Calculated properties

Within PBEsol, Co substituting for Ni at the Σ5 (210)[001] symmetric tilt grain boundary in NiAl with the CsCl structure (one solute atom per 0.73 nm²) (remark: not checked against measurements) is found to have a change in ideal work of separation per segregant atom, Rice-Wang thermodynamic model, segregant at its most favourable site on either fracture surface (negative if embrittling) of 0.05 eV.
Pca2₁ Hf₀.₅Zr₀.₅O₂ with Mg on 3.12% and W on 3.12% of the cation sites (stress-free, one quasi-random Hf15Zr15MgWO64 cell, uniform polarization reversal with oxygen crossing the cation planes, through Pbcm) was studied in HSE06 on r2SCAN+rVV10 geometries, where its computed electronic band gap (at the transition state) equals 3.73 eV.
Within PBE0-D3(BJ)/SMD//B3LYP-D4 with no outer waters, the reaction [Rh(H₂O)₆]³⁺ + C₃H₃N₂⁻ ⇌ [Rh(C₃H₄N₂)(OH)(H₂O)₄]²⁺ + H₂O in aqueous solution (ligand, in any protonation state: pyrazole) (remark: the same calculation in ωB97M-V/SMD missed its lab check; the method's mean absolute error on like measurements is 10.0 log units) is found to have a log stability constant (log₁₀ K) at 25 °C of 36.5.
the gas-phase dissociation Sb(NEtMe)2(OH) → Sb(NEtMe)(OH) + NEtMe was studied in B2GP-PLYP-D3(BJ)//ωB97X-D3(BJ) (remark: not checked against measurements), where its bond strength (BDE, 0 K) equals 2.43 eV.
chd* → cyclo[CH₂CHCHCHCHCH]* + H* over ruthenium (0001) precovered with 2.9 PF₃ adsorbates per nm² (1.02 nm² cell, chd: 1,3-cyclohexadiene) was studied in harmonic transition-state theory on optB88-vdW//rev-vdW-DF2 (remark: the same calculation in rev-vdW-DF2 missed its lab check on clean surfaces' barriers; may be too fast, as any rise to the separated fragments isn't counted), where its base-10 logarithm of the forward reaction rate constant in s⁻¹ at 200 °C equals 12.7, its base-10 logarithm of the forward reaction rate constant in s⁻¹ at 300 °C equals 12.8 and its base-10 logarithm of the forward reaction rate constant in s⁻¹ at 400 °C equals 12.8.
An O atom (bonded to 2 In and 1 Ga; 2.53 Å from the defect) at interstitial H (charge -1; as H on metal; nearest metals Ga at 1.8 Å, In at 2.1 Å, In at 2.3 Å, In at 3.0 Å and Ga at 3.3 Å) in a-InGaO (In:Ga = 1:1) was studied in r2SCAN (remark: such values missed their lab check; a learned potential made the glass; usually not the lowest form at this charge), where its C_Q(¹⁷O) equals 5.79 MHz and its EFG tensor asymmetry equals 0.44.
An unsupported Ø 0.47 nm nanowire with [100] axial orientation, made of dinickel silicide in Pnma, #62 (8 atoms per repeat, as Ni5Si3) was studied in RPBE on rescaled r2SCAN geometries (remark: not checked against measurements), where its E − E_bulk per atom (0 K, μ of excess atoms set to that of diamond-cubic Si) equals 1.070 eV/atom and its nominal-area surface energy γ (0 K, excess atoms at the chemical potential of bulk Si in the diamond structure) equals 1.81 J m-2.
Ti(N(CH3)2)3Cp adsorbed on Si-terminated C54-TiSi2(111) precovered with 8.8 Cl per nm² (1.82 nm² cell) was studied in rev-vdW-DF2 (remark: may include a further rebuilding of the surface), where its longest titanium-nitrogen bond length in the adsorbate equals 1.97 angstrom, its longest carbon-nitrogen bond length in the adsorbate equals 1.46 angstrom, its longest titanium-carbon bond length in the adsorbate equals 2.42 angstrom and its longest carbon-carbon bond length in the adsorbate equals 1.42 angstrom.
N on O's site next to N on O's site in Cu2O in Pn-3m (in its lowest form at each charge) was studied in HSE06 (remark: the spin is unsure; the supercell may bias an open shell's anisotropy; not checked against measurements), where its ΔE_f (q = 0) at a hydrostatic volume change ΔV/V_0 = -1.5% equals -37 meV, its ΔE_f (q = 0) at a hydrostatic volume change ΔV/V_0 = +1.5% equals 36 meV, its formation energy shift for q = 0 under -2% in-plane biaxial strain on (001), energetically preferred orientation equals -83 meV, its formation energy shift for q = 0 under +2% in-plane biaxial strain on (001), energetically preferred orientation equals -27 meV, its E_form(ε = -1%) − E_form(ε = 0), uniaxial σ ∥ [110], q = 0, lowest-energy orientation equals -14 meV and its E_form(ε = +1%) − E_form(ε = 0), uniaxial σ ∥ [110], q = 0, lowest-energy orientation equals -7 meV.
Within PBEsol ΔSCF on r2SCAN+rVV10 geometries, a C atom (bonded to H and 2 C, and to Al of the surface) of intact adsorbed phenol on clean RuAl(110) surface (coverage 1.00 per nm²) (remark: not checked against measurements) is found to have a core-level C 1s binding-energy shift (relative to C bonded to H and 2 C in gaseous phenol, a mean over 2 such atoms, after adding the adsorbate-free surface's work function) of -1.13 eV.
Within ωB97M(2) with measured sublimation enthalpies and rev-vdW-DF2's formation energy of the solid, the reaction 9/2 [Cu(iPr-amd)]2(g) + 9 [Al(CH3)2Cl]2(g) → Cu9Al4(s) + 9 Al(iPr-amd)Cl2(g) + 5 Al(CH3)3(g) + 21 CH3(g) (iPr-amd: N,N'-diisopropylacetamidinate) (remark: the same calculation in ωB97M-V missed its lab check) is found to have a Δ_rH(298 K) of 30.85 eV.
C_O + H near the interface of amorphous Al₂O₃ on amorphous InGa₃Zn₂O₈ (1.0 Å into the amorphous InGa3Zn2O8 from interface 1) was studied in HISS (remark: one site in one model; includes a wider rearrangement of the stack; an unsure charge correction; the passivant doesn't stay bonded at the defect; its depth differs with its charge; not checked against measurements), where its passivation reaction energy at the midgap Fermi level of amorphous InGa₃Zn₂O₈, chemical potential set by H₂ molecules (negative if exothermic) equals -2.16 eV.
A Si atom (bonded to 2 O at 1.66 to 1.73 Å and 1 C at 1.99 Å; 2.7 Å from the defect's centre; 1.4 Å into the amorphous SiO2 from the interface) at interstitial C (charge -1; spin moment 1 μB; 0.9 Å into the 4H-SiC from the interface) in a stack of SiO₂/4H-SiC(1-100) stack was studied in PBEsol ΔSCF on HSE06 geometries (remark: atoms' shifts narrowly missed their lab check; one small model of the interface; includes a wider rearrangement of the stack; atoms move off their sites; the frozen core made Si's shifts 12% too large in test molecules), where its initial-state term of ΔE_B(Si 2p) relative to the same atom in the defect-free model equals -1.45 eV and its final-state (screening) contribution to the Si 2p binding energy shift relative to the same atom in the defect-free structure equals -0.24 eV.
Ag₁ on 1.5% biaxially strained (tensile) monolayer MoS₂ was studied in r2SCAN+rVV10 (remark: this method missed its lab check on barriers), where its activation energy for adatom hopping along the easiest direction equals 0.073 eV.
Within rev-vdW-DF2, an ordered monolayer of the thiol C11H22S (R-SH → RS* + ½ H2, R = undec-10-enyl) on Rh(111) (clean surface) (5.36 molecules per nm², 1 per cell) (remark: this kind of calculation missed its lab check) is found to have a molecular layer thickness, taken as the vertical distance from the uncoated surface's top atom to the layer's top atom, H not counted of 15.6 angstrom.
Within LAK on r2SCAN geometries, an H atom (of a hydroxyl; nearest O at 0.987 and 1.87 Å; its O has Ga at 2.03 Å (which has 3 O), Ga at 2.05 Å (5 O), Ga at 2.18 Å (5 O)) at interstitial H (charge -1; as a hydroxyl; nearest metals Ga at 2.5 Å, Ga at 2.5 Å, Ga at 2.6 Å, Ga at 2.6 Å and Ga at 3.0 Å) in a-InGaO (In:Ga = 1:5) (remark: such values missed their lab check, which had only other elements; a learned potential made the glass; metals trap two of the electrons, and in HSE06 such forms are almost never as stable as charge +1) is found to have a ²H quadrupolar coupling constant (C_Q) of 0.227 MHz and an EFG tensor asymmetry of 0.02.